First-principles data

Ca2ZnHgAs2 (Cm) by HISS => alloy formation enthalpy from the C2/m parent compounds CaZnAs and CaHgAs -20.77 meV/atom